At the r²SCAN+rVV10 level, CuC$_{6}$N$_{2}$H$_{4}$SCl (Ima2, orthorhombic) shows an interlayer distance in the bulk crystal of 7.73 Å and a minimum interlayer atom–atom distance of 2.91 Å.
According to r²SCAN+rVV10, Si$_{2}$Se (Cmcm, orthorhombic) has an interlayer distance in the bulk crystal of 9.72 Å and a minimum interlayer atom–atom distance of 3.81 Å.
According to r²SCAN+rVV10, ZnBrCl (Cmc2$_{1}$, orthorhombic) has an interlayer distance in the bulk crystal of 7.12 Å and a minimum interlayer atom–atom distance of 3.67 Å.
According to r²SCAN+rVV10, bismuth tin selenide (BiSn$_{3}$Se$_{6}$) (P2$_{1}$/m, monoclinic) has an interlayer distance in the bulk crystal of 8.97 Å and a minimum interlayer atom–atom distance of 3.31 Å.
At the r²SCAN+rVV10 level, In$_{3}$SeBr$_{7}$ (P3m1, trigonal) shows an interlayer distance in the bulk crystal of 6.27 Å and a minimum interlayer atom–atom distance of 3.81 Å.
At the r²SCAN+rVV10 level, nickel hafnium telluride (NiHfTe) (Cmcm, orthorhombic) shows an interlayer distance in the bulk crystal of 9.53 Å and a minimum interlayer atom–atom distance of 4.12 Å.
According to r²SCAN+rVV10, Ca$_{3}$Pt intermetallic (Cmcm, orthorhombic) has an interlayer distance in the bulk crystal of 6.35 Å and a minimum interlayer atom–atom distance of 3.96 Å.
According to r²SCAN+rVV10, barium strontium arsenide (BaSrAs) (P2$_{1}$/m, monoclinic) has an interlayer distance in the bulk crystal of 7.78 Å and a minimum interlayer atom–atom distance of 5.02 Å.